Pu₂Na₃F₈ (space group Cmmm, No. 65) by r²SCAN+U -> saturation magnetic polarisation Js 0.70 T, DOS spin polarization at EF 100 %
TiPuBaO₆ (space group P-31c, No. 163) by r2SCAN -> saturation magnetic polarisation Js 0.16 T